DFT results

Task: estimate the DFT-HSE06 result for an O-vacancy defect with H and F added, near the a-HfO₂/a-SiO₂ heterointerface (1.2 Å into the amorphous HfO2 from interface 1) (remark: one site in one model; a metastable level; this method missed its lab check).
Answer: transition level above valence band of amorphous HfO2 (+2/+1) 4.54 eV and transition level above valence band of amorphous HfO2 (+1/0) 1.99 eV

Q: What does TASK give for complex of one oxygen vacancy and 2 hydrogen atoms near the a-HfO₂/a-Al₂O₃ interface (0.1 Å into the amorphous Al2O3 from interface 1) (remark: one site in one model; one charge is only metastable; the passivant doesn't stay bonded at the defect; the defect moves or rebonds away from this site; a nearby site is lower; a lower state of another sort isn't counted; its depth differs with its charge; the same calculation in HSE06 missed its lab check)?
A: The transition level above valence band of amorphous HfO2 (+4/+3) is 6.12 eV.